Calculated properties

compound  symmetry  system  functional  remark  result
α-cristobalite SiO<sub>2</sub>(101) with 4.9 Q³ silanols/nm²  -  surface O atom (bonded to H and Si, and to Hf of the adsorbate; level with the adsorbate-free surface's top heavy atom) beside the adsorbed product of the step Hf-O-H* + SiH3(NiPr2) → Hf-O-SiH3* + HNiPr2 (earlier: HfCl4 binds at O-H and loses Cl as HCl, then H2O replaces the grafted group's Cl with OH, releasing HCl (three times)), areal coverage of 0.61 per square nanometer  r2SCAN on r2SCAN+rVV10 geometries  the product may have lower forms  ground-state q<sub>Bader</sub>(O) -1.48 e; net Bader charge of the core-ionized oxygen atom, core-hole charge included -0.89 e
amorphous Al<sub>2</sub>O<sub>3</sub> surface at a coverage of 7.2 OH per nm²  -  surface O atom (bonded to 3 Al; accepting an H bond from O; 2.9 Å below the adsorbate-free surface's top heavy atom) beside intact adsorbed SiMeCl3, areal coverage of 0.90 per square nanometer  r2SCAN on r2SCAN+rVV10 geometries  one small patch, and a learned potential made the glass; the surface is metastable, as it has a lower form; at best metastable, as a reacted form is lower; a bond of the surface opens  ground-state q<sub>Bader</sub>(O) -1.64 e; net Bader charge of the core-ionized oxygen atom, core-hole charge included -0.94 e
hydroxylated monoclinic HfO<sub>2</sub>(-111) surface (2.3 terminal OH/nm², 2.3 bridging OH/nm²)  -  surface O atom (bonded to 2 H and Hf; donating an H bond to O; 0.2 Å above the adsorbate-free surface's top heavy atom) beside intact adsorbed (3-aminopropyl)triethoxysilane, areal coverage of 0.76 per square nanometer  r2SCAN on r2SCAN+rVV10 geometries  partly dissociated, with a bond stretched by over 18%; a bond of the surface opens  ground-state q<sub>Bader</sub>(O) -1.34 e; net Bader charge of the core-ionized oxygen atom, core-hole charge included -0.90 e
monoclinic InGaZnO<sub>4</sub>  P2/m, #10  nearest-neighbor V<sub>Zn</sub>–Al<sub>Ga</sub> pair, row-ordered Ga/Zn, charge state -2  r2SCAN  -  Q_O (Bader, single atom at r = 1.1 Å from the defect centre) -1.43 e; q<sub>Bader</sub>(O) averaged over 2 atoms 2.5 Å from the defect center -1.42 e; Q_Zn (Bader, single atom at r = 2.5 Å from the defect centre) 1.34 e; Q_O (Bader, single atom at r = 2.6 Å from the defect centre) -1.22 e; Bader charge on a single O atom at 2.7 Å from the defect centre, the lower of 2 distinct values there -1.37 e; partial charge q from Bader analysis of one O atom 2.7 Å away from the defect center, the higher in signed value of 2 types there -1.27 e
monoclinic ZrO2  P21/c  Cl on O's site next to Ge on Zr's site, charge +1, on the O site with 3 Zr at 2.05 to 2.16 Å, atom: O with 1 Ge at 1.83 Å and 3 Zr at 2.13 to 2.30 Å, 1.8 Å from the defect  r2SCAN  -  O Bader charge q (ground state) -1.35 e; shift in the QTAIM atomic charge of O from its value in the defect-free crystal 0.01 e